Computed values

| Formula | System | Method | Remark | Log10 of the rate constant of the reaction from the adsorbed state in s⁻¹ (250 °C) |
|---|---|---|---|---|
| amorphous MoO3 with 4.1 OH per nm² (a model of molybdenum's native oxide) | reaction O-H* + MoOF4 → O-MoF4(OH)*, 1.46 nm² cell, gas at 10 Pa | transition-state theory on rev-vdW-DF2//r2SCAN+rVV10 | this method missed its lab check on sticking probabilities; an upper limit; from a constrained structure, not a true saddle; one patch of a glass that a learned potential made; with estimated vibrations | 4.0 |
| amorphous SiO2 with 4.1 OH per nm² | reaction Ru(tmm)(CO)3 → Ru(tmm)(CO)2* + CO (Ru(tmm)(CO)3 = tricarbonyl(trimethylenemethane)ruthenium) at a full inhibitor layer of butanoic acid (bound by nPrCOOH + OH* → C4H7O2* + H2O; 3.4 per nm²), less one molecule per cell,, 1.45 nm² cell, gas at 10 Pa | transition-state theory on HSE06-D3(BJ)//r2SCAN+rVV10 | not checked against measurements; an unconfirmed saddle; one patch of a glass that a learned potential made; the slab has a lower form; with estimated vibrations | -3.8 |